Compound	Symmetry	Functional	Magnetic moment per atom [Bohr magnetons per atom]
FeNiAg2	P4mm, tetragonal	r²SCAN	0.9